First-principles data

BaLa$_2$O$_4$ (space group P1, no. 1) / r²SCAN / hole self-trapping energy 0.44 eV / self-trapped hole level depth 1.32 eV
NaCaHO (space group Cm, no. 8) / r²SCAN+rVV10 / hole self-trapping energy 0.81 eV / self-trapped hole level depth 1.86 eV
P$_4$O$_6$ (phosphorus(III) oxide) (space group Cmcm, no. 63) / r²SCAN+rVV10 / hole self-trapping energy 0.78 eV / self-trapped hole level depth 1.85 eV
KMg$_{12}$O$_{10}$F$_5$ (space group P4/mmm, no. 123) / r²SCAN / hole self-trapping energy 1.20 eV / self-trapped hole level depth 2.69 eV
LaYSc2O6 (space group Pmc21) / r²SCAN / hole self-trapping energy 0.49 eV / self-trapped hole level depth 1.85 eV
K$_4$NaInS$_4$ (space group I222, no. 23) / r²SCAN+rVV10 / hole self-trapping energy 0.47 eV / self-trapped hole level depth 1.40 eV
ordered Mg$_{0.5}$Zn$_{0.5}$O (space group P4/mmm, no. 123) / r²SCAN (remark: no self-trapped carrier was found) / hole self-trapping energy 0.00 eV
TlSmS$_2$ (space group R$\bar{3}$m, no. 166) / r²SCAN+rVV10 (remark: no self-trapped carrier was found) / hole self-trapping energy 0.00 eV
Cs$_2$NaGaF$_6$ (space group Fm$\bar{3}$m, no. 225) / r²SCAN / hole self-trapping energy 1.53 eV / self-trapped hole level depth 4.09 eV
OsC$_3$O$_3$F$_2$ (space group P3$_1$, no. 144) / r²SCAN+rVV10 / hole self-trapping energy 0.46 eV / self-trapped hole level depth 1.23 eV
(NH$_4$)$_3$CuAl$_4$(NH$_3$)F$_{16}$ (space group P1, no. 1) / r²SCAN+rVV10 / hole self-trapping energy 1.75 eV / self-trapped hole level depth 3.77 eV
Sr$_3$WO$_6$ (tristrontium tungstate) (space group P2$_1$/c, no. 14) / r²SCAN / hole self-trapping energy 0.92 eV / self-trapped hole level depth 2.35 eV
KGaO2 (space group Pbca) / r²SCAN / hole self-trapping energy 0.78 eV / self-trapped hole level depth 1.97 eV
SrPbMo$_2$O$_8$ (space group I$\bar{4}$, no. 82) / r²SCAN+rVV10 / hole self-trapping energy 0.29 eV / self-trapped hole level depth 1.01 eV
SiPoO$_4$ (space group I4$_1$/amd, no. 141) / r²SCAN / hole self-trapping energy 0.34 eV / self-trapped hole level depth 1.98 eV
ZrSiO$_4$ (zirconium(IV) silicate) (space group I4$_1$/amd, no. 141) / r²SCAN / hole self-trapping energy 0.32 eV / self-trapped hole level depth 1.27 eV
CaGe2O5 (space group P-1) / r²SCAN / hole self-trapping energy 0.87 eV / self-trapped hole level depth 2.09 eV
InAlSiS$_4$ (space group I222, no. 23) / r²SCAN / hole self-trapping energy 0.17 eV / self-trapped hole level depth 0.93 eV
KBa$_2$NbO$_4$(O$_2$) (space group Pnma, no. 62) / r²SCAN / hole self-trapping energy 1.31 eV / self-trapped hole level depth 2.54 eV
KLa$_2$AuO$_5$ (space group P4/mbm, no. 127) / r²SCAN / hole self-trapping energy 0.61 eV / self-trapped hole level depth 1.48 eV
Sr2GaS3 (space group C2/m) / r²SCAN+rVV10 / hole self-trapping energy 0.50 eV / self-trapped hole level depth 1.23 eV
CsCuCl$_2$ (space group I4/mcm, no. 140) / r²SCAN / hole self-trapping energy 0.57 eV / self-trapped hole level depth 1.50 eV
RbSr$_2$Mo$_2$O$_8$(OH)·H$_2$O (space group Cm, no. 8) / r²SCAN / hole self-trapping energy 1.32 eV / self-trapped hole level depth 2.74 eV / energy level above the VBM of a hole self-trapped on O 2.74 eV
RbBiO$_2$ (space group C2/c, no. 15) / r²SCAN / hole self-trapping energy 0.26 eV / self-trapped hole level depth 0.72 eV
Be3WO4N4F4 (space group Pna21) / r²SCAN / hole self-trapping energy 0.71 eV / self-trapped hole level depth 1.83 eV
Cs8(NO2)(N3)7 (space group Pc) / r²SCAN / hole self-trapping energy 1.41 eV / self-trapped hole level depth 3.11 eV
YThO$_3$I (space group P$\bar{3}$m1, no. 164) / r²SCAN+rVV10 / hole self-trapping energy 0.18 eV / self-trapped hole level depth 1.02 eV
NaSnOF$_3$ (space group P2$_1$/c, no. 14) / r²SCAN / hole self-trapping energy 1.27 eV / self-trapped hole level depth 2.83 eV
LaVO$_4$ (lanthanum orthovanadate) (space group I4$_1$/a, no. 88) / r²SCAN / hole self-trapping energy 0.35 eV / self-trapped hole level depth 1.14 eV
zinc blende magnesium monosulfide / r²SCAN / hole self-trapping energy 0.22 eV / self-trapped hole level depth 0.94 eV
Ca$_2$BiTaO$_6$ (space group R3, no. 146) / r²SCAN / hole self-trapping energy 0.88 eV / self-trapped hole level depth 1.84 eV
K$_2$HF (space group R$\bar{3}$m, no. 166) / r²SCAN / hole self-trapping energy 0.99 eV / self-trapped hole level depth 4.42 eV